Co2LiGe in Fm-3m
functional: r²SCAN
modulus of elasticity in shear: 111 GPa
Young's modulus: 275 GPa